{"compound": "La2Si2O7 with an amorphous structure", "system": "one He atom", "method": "transition-state theory on PBE0-D3(BJ) on r2SCAN+rVV10 geometries", "remark": "not checked against measurements; a learned potential made the glass; uncertain by an order of magnitude or more; a real film may be far more permeable", "log10 of the permeation coefficient in mol/(m·s·Pa) (low-pressure limit, 25 °C, median of 5 cells)": -30.1, "log10 of the permeation coefficient in mol/(m·s·Pa) (low-pressure limit, 200 °C, median of 5 cells)": -23.8, "log10 of the permeation coefficient in mol/(m·s·Pa) (low-pressure limit, 400 °C, median of 5 cells)": -20.6, "log10 of the permeation coefficient in mol/(m·s·Pa) (low-pressure limit, 900 °C, median of 5 cells)": -17.3}
{"compound": "TiSi2O6 with an amorphous structure", "system": "one Ne atom, at one cell's bottleneck, in a ring of 3 Ti, 3 Si and 6 O atoms, centred 2.17 Å from the nearest atom of the undisturbed glass, closest contact Ne to O 2.45 Å", "method": "transition-state theory on r2SCAN+rVV10", "remark": "not checked against measurements; a learned potential made the glass; uncertain by an order of magnitude or more; a real film may be far more permeable", "decadic logarithm of the gas permeability coefficient in mol·m⁻¹·s⁻¹·Pa⁻¹ for that cell at infinite dilution and 25 °C": -21.5, "decadic logarithm of the gas permeability coefficient in mol·m⁻¹·s⁻¹·Pa⁻¹ for that cell at infinite dilution and 200 °C": -18.7, "decadic logarithm of the gas permeability coefficient in mol·m⁻¹·s⁻¹·Pa⁻¹ for that cell at infinite dilution and 400 °C": -17.2, "decadic logarithm of the gas permeability coefficient in mol·m⁻¹·s⁻¹·Pa⁻¹ for that cell at infinite dilution and 900 °C": -15.7}